First-principles data

Q: What does PBEsol (partly with r2SCAN force constants) + T-matrix and Boltzmann transport give for Co incorporated on the Si sublattice in 3C-CSi [#216] (charge state +1, free-carrier scattering neglected) (remark: the same calculation in r2SCAN missed its lab check on dopants that give free carriers; the defect's scattering is probably a little low; may not be converged in the phonon mesh; from a small supercell, whose images affect the defect strongly)?
A: The lattice thermal conductivity (LTC) with 1 × 10^17 defects/cm^3 at T = 300 K is 482 W/m-K, the k$_{L}$ (300 K, defect conc. 1e18 cm⁻³) is 473 W/m-K, the lattice heat conductivity for 1 × 10¹⁹ defects per cubic centimeter at 300 K is 412 W/m-K, the phononic thermal conductivity at 300 K with 1 × 10²⁰ defects per cubic centimeter is 251 W/m-K and the k$_{L}$ (300 K, defect conc. 1e21 cm⁻³) is 115 W/m-K.